First-principles data

Compound & Space group & System & Method & Result \\
\hline
BiSbSi$_{2}$Te$_{6}$ & R3, No. 146 & orbitals: Bi Sb Si Te & r²SCAN+rVV10 & calculated smallest direct bandgap minus fundamental bandgap of an isolated layer 0.26 eV; IP of the freestanding monolayer 5.28 eV; work function difference ΔΦ between the two faces of a free-standing layer 0.00 eV; calculated E$_{g}$(monolayer) − E$_{g}$(bulk) 0.64 eV; areal magnetization of an isolated monolayer 0 μB per nm² \\
Na2ZnI4 & Pnma & - & r²SCAN+rVV10 & volume per atom 36 Å^3/atom \\